We ran LDA on Sb2 Te1 Y3 (P-3m1) and found that its formation enthalpy is -1.3 eV per atom.